According to r2SCAN shifted to the HSE06 gap, the cesium americium niobium oxide CsAmNb2O7 (No. 26) has a n (E ∥ a, λ = 589 nm) of 2.08, an index of refraction along b at a wavelength of 589 nm of 2.13 and a RI at 589 nm (along c) of 2.10.

According to r2SCAN+rVV10 shifted to the HSE06 gap, SrAgBiSe3 (P21/m) has a real part of the refractive index at 589 nm with the electric field 39° off the a axis of 3.42, a n (λ = 589 nm, E at 26° to c) of 3.56 and an index of refraction along b at a wavelength of 589 nm of 3.60.

According to r2SCAN shifted to the HSE06 gap, K2Hg(SeO3)2 (No. 166) has an ordinary index n_o at 589 nm (E ⊥ c) of 1.91 and a RI at 589 nm (along c) of 1.77.

At the r2SCAN shifted to the HSE06 gap level, Sm2(CN2)3 (No. 12) shows an index of refraction along b at a wavelength of 589 nm of 1.81, a real part of the refractive index at 589 nm with the electric field 4° off the a axis of 1.86 and a n(589 nm) nearly ⊥ ab of 2.64.

At the r2SCAN shifted to the HSE06 gap level, the lead tin fluoride PbSnF6 (No. 148) shows an ordinary index n_o at 589 nm (E ⊥ c) of 1.56 and a RI at 589 nm (along c) of 1.57.

At the r2SCAN shifted to the HSE06 gap level, CsC2AsH6Se2 (No. 15) shows a n (λ = 589 nm, E at 52° to c) of 1.77, an index of refraction along b at a wavelength of 589 nm of 1.85 and a real part of the refractive index at 589 nm with the electric field 26° off the a axis of 2.07.

According to r2SCAN shifted to the HSE06 gap, RbRu(HF2)F4 (No. 1) has a 589 nm refractive index along an indicatrix axis inclined at 33° to b of 1.48, a n (λ = 589 nm, E at 49° to c) of 1.57 and a real part of the refractive index at 589 nm with the electric field 51° off the a axis of 1.60.

At the r2SCAN shifted to the HSE06 gap level, the sodium lithium neptunium chloride NaLi2NpCl6 (No. 146) shows an ordinary index n_o at 589 nm (E ⊥ c) of 1.70 and a RI at 589 nm (along c) of 1.71.

According to r2SCAN+rVV10 shifted to the HSE06 gap, Cu2Cd3Br8 (C2/m) has an index of refraction for 589 nm light polarized perpendicular to the bc-plane of 2.04, an index of refraction along b at a wavelength of 589 nm of 2.10 and a RI at 589 nm (along c) of 2.10.

According to r2SCAN+rVV10 shifted to the HSE06 gap, the lithium cadmium tin bromide Li2CdSnBr6 (No. 146) has an ordinary index n_o at 589 nm (E ⊥ c) of 2.20 and a RI at 589 nm (along c) of 2.18.

At the r2SCAN+rVV10 shifted to the HSE06 gap level, Ag3TeS3Br (No. 160) shows an ordinary index n_o at 589 nm (E ⊥ c) of 2.94 and a RI at 589 nm (along c) of 2.67.

According to r2SCAN shifted to the HSE06 gap, Na3In3GeO8 (R-3m) has an ordinary index n_o at 589 nm (E ⊥ c) of 1.88 and a RI at 589 nm (along c) of 1.78.